Experimentally, BaB2O4 (β, R3c) has a band gap of 6.43 eV (single crystal, 298 K, direct). With HSE06 hybrid DFT, we obtain for BaB2O4 in Pbcn a calculated bandgap of 6.46 eV. With r2SCAN meta-GGA, we obtain for In2Ga3Sn in C2/c, No. 15 a NN Ga–Ga separation of 2.76 Å, an In–Ga nearest-neighbor distance of 2.87 Å and a Ga–Sn nearest-neighbor distance of 2.97 Å. Calculations on SrAu11Zn in C2/m, No. 12 with r2SCAN meta-GGA yield an Au–Zn nearest-neighbor distance of 2.59 Å, a NN Au–Au separation of 2.76 Å and a Sr–Au nearest-neighbor distance of 3.31 Å. Calculations on K4Al2Nb11O20F in I4/mmm, No. 139 with HSE06 hybrid DFT yield a calculated smallest direct band-gap energy Eg,dir of 1.20 eV and a calculated Eg^SOC of 1.13 eV. With r2SCAN+rVV10, we obtain for RbTl2BSe3 in P2_1/m, No. 11 an energy separation ΔE to the next valence band of 0.35 eV. Calculations on BaCa2Ge2 in P21/m with r2SCAN meta-GGA yield a Bader volume averaged over Ba sites of 32.4 Å³, a Bader volume averaged over Ca sites of 16.2 Å³ and a Bader volume averaged over Ge sites of 44.6 Å³. Calculations on NaMgTeI in P3m1, No. 156 with HSE06 hybrid DFT yield a calculated smallest direct band-gap energy Eg,dir of 3.49 eV, a calculated Eg^SOC of 3.20 eV and a calculated smallest direct gap including spin–orbit coupling (SOC) of 3.20 eV. With r2SCAN meta-GGA, we obtain for Nd4B4O11F2 in C2/c, No. 15 a B–O nearest-neighbor distance of 1.36 Å, a Nd–O nearest-neighbor distance of 2.37 Å and a Nd–F nearest-neighbor distance of 2.49 Å.